DFT results

When CF on W(110) is calculated with rev-vdW-DF2, the d(C_ads–W_surf), shortest is 2.09 Å and the intramolecular C–F bond length of the adsorbed species is 1.37 Å.